First-principles data

| crystal | space group | functional | result | experiment |
|---|---|---|---|---|
| LuZrO3F | Pc, No. 7 | r2SCAN | crystal density 7.62 g/cm3; cohesion energy 7.12 eV per atom | - |
| Lu2In3P5 | R3m | r2SCAN+rVV10 | crystal density 5.90 g/cm3; formation energy with respect to competing phases 156 meV/atom; cohesion energy 4.26 eV per atom | - |
| Si2Bi2Se | P-3, No. 147 | r2SCAN+rVV10 | crystal density 6.66 g/cm3; formation energy with respect to competing phases 77 meV/atom; cohesion energy 3.57 eV per atom; density of states at the Fermi energy 0.09 per eV per atom | - |
| RuNb2O6 | Pbcn, No. 60 | r2SCAN | crystal density 6.31 g/cm3; formation energy with respect to competing phases 31 meV/atom; cohesion energy 6.44 eV per atom | - |
| SrPbLa2Ni2Ru2O12 | P-1 | r2SCAN | crystal density 7.41 g/cm3; cohesion energy 5.52 eV per atom | - |
| RaAg2Au4 | P-1, No. 2 | r2SCAN | crystal density 12.83 g/cm3; formation energy with respect to competing phases 23 meV/atom; cohesion energy 3.33 eV per atom; density of states at the Fermi energy 0.26 per eV per atom | - |
| HfFe3Co8Ga4 | R-3m, No. 166 | r2SCAN | crystal density 9.53 g/cm3; formation energy with respect to competing phases 34 meV/atom; cohesion energy 4.62 eV per atom; density of states at the Fermi energy 0.41 per eV per atom | - |
| Ba2GeS4 | Pnma, No. 62 | r2SCAN | crystal density 4.10 g/cm3; formation energy with respect to competing phases 18 meV/atom; cohesion energy 4.52 eV per atom | density = 4.185 g/cm³ (orthorhombic, calculated from X-ray cell) |